{"formula": "Ti(SO3)(SO4)", "sg": "P3", "xc": "r²SCAN+rVV10", "electron self-trapping energy [eV]": 0.66, "electron polaron level depth (E_CBM − ε_pol) [eV]": 1.56}
{"formula": "CsSiHSe", "sg": "C2/m", "xc": "r²SCAN+rVV10", "crystal density [g/cm^3]": 3.84, "E_coh per atom [eV per atom]": 3.38}